First-principles data

RPBE//rev-vdW-DF2 predicts that the dissociation of adsorbed CCCCC into adsorbed CCC and C2 on the Si-terminated NbSi₂(101̄2) surface (remark: the surface itself rearranges) has an activation barrier from the adsorbed reactant of 1.04 eV.
RPBE//rev-vdW-DF2 gives the reaction cyclo[CH(SiH3)CHCHCHCH]* → (Cp)* + SiH3* on Sc/Si-terminated ScSi(010) (axes c < a < b) (remark: the program warned about an electronic state) an activation barrier from the adsorbed reactant of 0.37 eV.
r2SCAN+rVV10//rev-vdW-DF2 predicts that the reaction SiH2Cl* → SiHCl* + H* on Mo/Si-terminated tetragonal MoSi2(110) (remark: the same calculation in rev-vdW-DF2 missed its lab check) has an activation barrier from the adsorbed reactant of 0.23 eV.
r2SCAN+rVV10//rev-vdW-DF2 predicts that the decomposition of adsorbed Mo(HCl)(NH₂)Cl to adsorbed Mo(NH₂)Cl and HCl over the Mo/N-terminated (001) surface of β-Mo₂N (remark: the same calculation in rev-vdW-DF2 missed its lab check; only an estimate, as no saddle converged) has an activation barrier from the adsorbed reactant of 0.16 eV.